Calculated properties

| compound | space group | system | experiment | functional | remark | result |
|---|---|---|---|---|---|---|
| HfZr5N5 | P-1 | Mo substituting for Zr (site 3 of 3), 1 in 15 | - | HSE06 | - | density of states within about 0.4 eV of the Fermi energy 0.306 states/eV per atom |
| Co2HfSi2 | I4/mmm | indium replacing hafnium (In_Hf), 1 in 5 | - | optB88-vdW | - | density of states within about 0.4 eV of the Fermi energy 0.569 states/eV per atom |
| Ca6In2O | Fm-3m | - | - | r2SCAN | doubtful | density of states within about 0.4 eV of the Fermi energy 0.666 states/eV per atom |
| δ-Pd2Al3 | P-3m1 | nickel replacing aluminum (Ni_Al) (11-fold site), 1 in 27 | - | PBEsol | - | density of states within about 0.4 eV of the Fermi energy 0.295 states/eV per atom |
| Ba2Pd6SiP | R-3m | neutral carbon interstitial defect (C_i), 30-atom cell | - | HSE06 | - | density of states within about 0.4 eV of the Fermi energy 0.252 states/eV per atom |
| awaruite (Ni3Fe) | - | - | ordered moment 2.99 μB (Cu3Au type, for Fe, ordered state) | BEEF-vdW | - | density of states within about 0.4 eV of the Fermi energy 0.878 states/eV per atom; electron spin polarization in an energy window around EF -63.73 %; max. atomic spin moment ms 2.881 Bohr magnetons |
| ScV4Al8 | I4/mmm | neutral aluminum vacancy (Vac_Al) (12-fold site), 26-atom cell | - | PBEsol | - | density of states within about 0.4 eV of the Fermi energy 0.816 states/eV per atom |
| Ta2WAl | P4/mmm | neutral tantalum-on-aluminum antisite defect (Ta_Al), 32-atom cell | - | PBEsol | - | density of states within about 0.4 eV of the Fermi energy 0.608 states/eV per atom |
| LaY4Ag | P4/mmm | - | - | HSE12s | - | density of states within about 0.4 eV of the Fermi energy 1.258 states/eV per atom |
| CaMg4Sn3 | P4/mmm | cadmium replacing magnesium (Cd_Mg), 12.5% Cd | - | MS-PBEl | - | density of states within about 0.4 eV of the Fermi energy 0.253 states/eV per atom |
| Ti2Mo3Si3 | C2/c | Hf substituting for Ti, 1 in 8 | - | PBEsol | - | density of states within about 0.4 eV of the Fermi energy 0.626 states/eV per atom |
| TaSe2 (tantalum diselenide) | R-3m | - | - | r2SCAN | - | density of states within about 0.4 eV of the Fermi energy 0.466 states/eV per atom |
| La2Zn4Ga3Sn | C222 | - | - | PBEsol | - | density of states within about 0.4 eV of the Fermi energy 0.277 states/eV per atom |
| GeSi7 | R-3m | As substituting for Ge, under +0.8% of biaxial strain in the (0001) plane ({111} on the underlying cubic axes), 1 in 4 | - | HSE06 | - | density of states within about 0.4 eV of the Fermi energy 0.363 states/eV per atom |
| Ti2CF2 | P-3m1 | - | - | HSE06+D3(BJ) | - | density of states within about 0.4 eV of the Fermi energy 0.254 states/eV per atom |
| Ni6In2C | Fm-3m | neutral indium vacancy (V_In), 36-atom cell | - | HSE06 | - | density of states within about 0.4 eV of the Fermi energy 0.348 states/eV per atom |
| Si3C4 | Imm2 | - | - | HSE06 | - | density of states within about 0.4 eV of the Fermi energy 0.093 states/eV per atom |
| Fe3Ge | Pm-3m | Rh substituting for Fe, 1 in 24 | - | r2SCAN+rVV10 | - | density of states within about 0.4 eV of the Fermi energy 0.508 states/eV per atom; electron spin polarization in an energy window around EF -11.44 %; total magnetic moment per cell 60.47 Bohr magnetons; max. atomic spin moment ms 2.794 Bohr magnetons |
| Ti6Cr2C3N5 | P1 | - | - | LDA | - | density of states within about 0.4 eV of the Fermi energy 0.378 states/eV per atom; electron spin polarization in an energy window around EF 1.98 %; max. atomic spin moment ms 1.933 Bohr magnetons |
| ordered Hf0.5Zr0.5N | P-6m2 | - | - | LDA | - | density of states within about 0.4 eV of the Fermi energy 0.258 states/eV per atom |
| Pd5Au2Al | I4/mmm | - | - | LAK | - | density of states within about 0.4 eV of the Fermi energy 0.633 states/eV per atom |
| NbRuAl2 | P4/mmm | cadmium replacing aluminum (Cd_Al), 25% Cd | - | LAK | - | density of states within about 0.4 eV of the Fermi energy 0.609 states/eV per atom |
| Pt3SeS3Te2 | P3m1 | neutral Li interstitial, 36-atom cell | - | r2SCAN | - | density of states within about 0.4 eV of the Fermi energy 0.300 states/eV per atom |
| rock-salt HfN | Fm-3m | Sb substituting for Hf, 1 in 27 | - | r2SCAN | - | density of states within about 0.4 eV of the Fermi energy 0.283 states/eV per atom |
| Sc3FeC3 | Cmcm | - | - | BEEF-vdW | - | density of states within about 0.4 eV of the Fermi energy 0.584 states/eV per atom; electron spin polarization in an energy window around EF -2.34 %; max. atomic spin moment ms 0.554 Bohr magnetons |
| CaMg2Y3 | P4/mmm | - | - | SG4 | - | density of states within about 0.4 eV of the Fermi energy 1.162 states/eV per atom |
| TaNiAgAl | F-43m | Mn substituting for Ni, 1 in 8 | - | PBEsol | - | density of states within about 0.4 eV of the Fermi energy 0.481 states/eV per atom; electron spin polarization in an energy window around EF -0.84 %; total magnetic moment per cell 0.680 Bohr magnetons; max. atomic spin moment ms 0.947 Bohr magnetons |
| MgY2N | P63/mmc | - | - | PBEsol | - | density of states within about 0.4 eV of the Fermi energy 0.852 states/eV per atom |
| TiV5Sb2 | P-4m2 | neutral Ti-on-V antisite (site 1 of 2), 32-atom cell | - | PBEsol | - | density of states within about 0.4 eV of the Fermi energy 1.131 states/eV per atom |
| Ru3PtPd2Si3 | Pm | zinc replacing platinum (Zn_Pt), 1 in 4 | - | r2SCAN | - | density of states within about 0.4 eV of the Fermi energy 0.655 states/eV per atom |
| Co4NiCu | R3 | rhodium replacing cobalt (Rh_Co) (next to 6 Co, 3 Cu and 3 Ni), 1 in 16 | - | BLYP | - | density of states within about 0.4 eV of the Fermi energy 1.109 states/eV per atom; electron spin polarization in an energy window around EF -64.88 %; total magnetic moment per cell 27.57 Bohr magnetons; max. atomic spin moment ms 1.639 Bohr magnetons |
| Ru3Pt4NiAl4 | Cm | gold replacing platinum (Au_Pt) (next to 3 Al and 5 Ru), 1 in 12 | - | r2SCAN+SOC | - | density of states within about 0.4 eV of the Fermi energy 0.675 states/eV per atom |